Computed values

compound & symmetry & case & theory & VBM depth below vacuum [eV] \\
\hline
HfTiSe$_4$ & Imma & (110) surface, 5.2 Å thick film & HSE06 & 6.10 \\
LiC$_2$HO$_2$ & P-1 & (010) surface, 9.4 Å thick film & HSE06 & 7.34 \\